Calculated properties

Q: What does DFT (r2SCAN) give for SrPbSO6 (space group P312)?
A: The electron effective mass m* is 0.45 m_e.

Q: What does r2SCAN+rVV10 give for Ba₂Pd₃P (space group #25)?
A: The calculated electronic band gap is 0.00 eV.

Task: estimate the DFT (r2SCAN) result for ordered LaHf₀.₅Zr₀.₅NO₂ (space group #5).
Answer: average nearest-neighbor distance around Hf (CN = 6) 2.123 Å and average nearest-neighbor distance around Zr (CN = 6) 2.143 Å

Q: What does hybrid DFT (HSE06) give for ordered Ba₀.₅Sr₁.₅MgAs₂ (space group #8) (+0.75% [001] uniaxial strain)?
A: The calculated minimum direct energy gap is 1.668 eV.

Task: estimate the r2SCAN+D3(BJ) result for Zn2GeO4 (space group Cmc21) (remark: doubtful: it includes the strain energy of another functional's geometry).
Answer: formation energy from the elements -1.66 eV atom⁻¹

Task: estimate the rVV10 result for Ge4S2Se5Te (space group P3m1).
Answer: density of states within about 0.4 eV of the Fermi energy 0.416 states/eV per atom

Task: estimate the optB88-vdW result for ZrNbBi (space group #139).
Answer: density of states within about 0.2 eV of the Fermi energy 0.623 states/eV per atom

Q: What does DFT (PBEsol) give for ordered Sn₀.₅Si₀.₅S₂ (space group #82)?
A: The highest Γ-point phonon frequency of the simulation cell is 540.4 1/cm and the ΔH_mix relative to SiS₂ (I4̄2d) and SnS₂ (I4̄2d) is -18.64 meV atom⁻¹.

Q: What does DFT-LDA give for Na₃TeF (space group #221) ((001) biaxial strain, ε = -2.4%) (remark: without LO-TO splitting)?
A: The maximum zone-center phonon frequency (no LO-TO splitting) is 312 1/cm.

Task: estimate the hybrid DFT (HSE06) result for NbPt₂S₆ (space group #12).
Answer: calculated electronic band gap 0.00 eV

Task: estimate the DFT (r2SCAN) result for BaBi₂S₄ (space group #63).
Answer: calculated minimum direct energy gap 1.220 eV

Q: What does LDA (VWN) give for MgZn2S3 (space group P3m1)?
A: The calculated minimum direct energy gap is 2.110 eV.

Q: What does WC give for ordered CsLaS₀.₅Se₁.₅ (space group #156)?
A: The electron effective mass m* is 0.57 m_e.

Task: estimate the optB86b-vdW result for YCu₄Ag (space group #216) (in the YPd₄Ag lattice).
Answer: density of states within about 0.2 eV of the Fermi energy 0.661 states/eV per atom

Q: What does hybrid DFT (HSE06) give for FeCoSi2 (space group P4/mmm)?
A: The density of states within about 0.2 eV of the Fermi energy is 0.251 states/eV per atom, the spin polarization near the Fermi level is 38.31 %, the Hill-averaged shear modulus GH is 76.56 GPa, the VRH Young's modulus is 205.9 GPa, the elastic tensor component C11 is 353.2 GPa and the elastic tensor component C12 is 197.3 GPa.

Task: estimate the revPBE0 result for SrCuInSe₃ (space group #11).
Answer: calculated electronic band gap 1.80 eV